First-principles data

[DFT (r2SCAN)] MgTi2Ag2 [I4/mmm]: modulus of elasticity in shear = 45 GPa, elastic modulus = 118 GPa
[DFT (r2SCAN)] GdMo4C4 [I4/m]: modulus of elasticity in shear = 97 GPa, elastic modulus = 252 GPa